Simulation summary

crystal; space group; functional; remark; E_f [eV atom⁻¹]
ordered W0.25Mo0.75TeS0.25Se0.75; Pm; LDA; doubtful: it includes the strain energy of another functional's geometry; -0.50
Hg3Zn3Se3TeS2; P31m; PET-OMAD-S (machine-learned potential); -; -0.39
TiCoGe; P-62m; PBE; -; -0.59
TiTaRu2; Fm-3m; r²SCAN+rVV10; doubtful: it includes the strain energy of another functional's geometry; -0.61
Mg3Zn2CdO6; Pm; MACE-MPA-0 (machine-learned potential); -; -2.07
WZrTe4; Pmn21; SevenNet-0 (machine-learned potential); doubtful: it includes the strain energy of another functional's geometry; -0.43
KRbAgAlF6; F-43m; PBEsol; -; -2.78
A15 Nb3Pt; Pm-3n; PET-OMAD-S (machine-learned potential); -; -0.43